Simulation summary

HSE06 predicts that 8H-SiC (space group P6$_{3}$mc) (+1.5% [1$\bar{1}$00] uniaxial strain) has a computed band gap of 2.59 eV. Measurements on unstrained SiC (8H, P63mc) find a band gap of 2.86 eV (indirect, exciton gap).

HSE06 gives Ti$_{6}$CoSe$_{2}$ (space group P$\bar{6}$2m) (remark: doubtful: it includes the strain energy of another functional's geometry) a formation energy of -0.67 eV per atom.